substrate-free Hf0.5Zr0.5O2 film 6 cation layers thick, cut parallel to the (100) plane of the monoclinic P21/c crystal, Hf planes alternating with Zr planes, HCl coverage: 2 per 27 Å² cell on each face by r2SCAN+rVV10 (remark: not checked against measurements; sensitive to the arrangement of H; the k-mesh can miss a band edge) => E_vac − E_VBM averaged over both surfaces 7.98 eV, Eea averaged over the two sides 4.24 eV, theoretical electronic band gap (counting any surface states) 3.74 eV
4-cation-layer rutile (P42/mnm) TiO2(110) slab in vacuum, 2 adsorbed HF per face in a 2×1 cell (38 Å²) by one-shot HSE06 on r2SCAN+rVV10 orbitals and geometries (remark: this method missed its lab check; sensitive to the arrangement of H; the k-mesh can miss a band edge) => ionisation energy from the bulk band edge (mean of both faces) 7.87 eV
substrate-free ZrO2 film 8 cation layers thick, cut parallel to the (-101) plane of the monoclinic P21/c crystal, peroxide-type oxygen adsorption on both sides, 1 O per side per 35 Å² cell by r2SCAN+rVV10 (remark: not checked against measurements; the k-mesh can miss a band edge) => ionization energy of the surface with the higher vacuum level 7.20 eV, IP (surface with the lower vacuum level) 6.07 eV, electron affinity χ on the side with the higher vacuum level 4.01 eV, lower-vacuum-level-side electron affinity 2.88 eV, theoretical electronic band gap (counting any surface states) 3.18 eV
freestanding (111)-oriented film of cubic HfO2 (P-43m, 4 cation layers thick), pristine surface, fixed symmetry by HSE06 on r2SCAN+rVV10 geometries (remark: not checked against measurements; keeps its phase only while its symmetry is held; the k-mesh can miss a band edge) => ionization energy of the surface with the higher vacuum level 7.77 eV, IP (surface with the lower vacuum level) 7.72 eV, electron affinity χ on the side with the higher vacuum level 2.15 eV, lower-vacuum-level-side electron affinity 2.11 eV, theoretical electronic band gap (counting any surface states) 5.62 eV
(001)-oriented freestanding β-Ga2O3 (C2/m) film 6 cation layers thick, hkl for a 12.2 × 3.0 × 5.8 Å cell, ε_biax = +2%, bare by one-shot HSE06 on r2SCAN+rVV10 orbitals and geometries (remark: this method missed its lab check; the k-mesh can miss a band edge) => ionisation energy from the bulk band edge (mean of both faces) 10.12 eV
a free-standing (110) film of 3 cation layers cut from zinc blende (F-43m) AlN, indexed on a 4.4 × 4.4 × 4.4 Å cell, bare by r2SCAN+rVV10 (remark: the same calculation in HSE06 missed its lab check; the k-mesh can miss a band edge) => ionisation energy from the bulk band edge (mean of both faces) 6.29 eV
free-standing wz-ZnO(10-10) (bulk space group P6_3mc, thickness of 4 cation layers), no adsorbates by HSE06 on r2SCAN+rVV10 geometries (remark: not checked against measurements; the k-mesh can miss a band edge) => E_vac − E_VBM averaged over both surfaces 6.71 eV, Eea averaged over the two sides 4.21 eV, theoretical electronic band gap (counting any surface states) 2.50 eV
a free-standing (110) film of 4 cation layers cut from α-PbO2-type (Pbcn) GeO2, indexed on a 4.3 × 5.3 × 4.8 Å cell, bare by r2SCAN+rVV10 (remark: the same calculation in HSE06 missed its lab check; the k-mesh can miss a band edge) => ionisation energy from the bulk band edge (mean of both faces) 8.30 eV
substrate-free ZrO2 film with a thickness of 6 cation layers, cut parallel to the (100) plane of the polar Pca21 crystal, polar axis [001], bare (1×2) slab, 1 Sr on Zr sites and 1 oxygen vacancy per 51 Å², dopants in the topmost cation layer by one-shot HSE06 on r2SCAN+rVV10 orbitals and geometries (remark: not checked against measurements; the k-mesh can miss a band edge) => IP (surface near the dopants) 7.15 eV, IE (face away from the dopants) 8.36 eV, χ (dopant-side surface) 1.94 eV, electron affinity (EA) at the face farther from the dopants 3.14 eV, theoretical electronic band gap (counting any surface states) 5.21 eV
a free-standing (110) film of 4 cation layers cut from rutile (P42/mnm) SnO2, at -2% biaxial strain, bare by one-shot HSE06 on r2SCAN+rVV10 orbitals and geometries (remark: this method missed its lab check; the k-mesh can miss a band edge) => ionisation energy from the bulk band edge (mean of both faces) 9.52 eV